Calculated properties

Within r²SCAN, Mg<sub>3</sub>Si<sub>6</sub>P<sub>8</sub> (space group #212) is found to have an average volume per atom of 21 A^3/atom.
K<sub>2</sub>CdNiF<sub>6</sub> (space group #225) was studied in r²SCAN+U shifted to the HSE06 gap, where its direct absorption edge (α = 10 μm⁻¹) equals 7.07 eV, its coefficient of direct absorption for 589 nm light equals 0.00 per μm and its theoretical maximum power conversion efficiency of a 0.5 μm thick solar cell from direct absorption equals 0.0 %.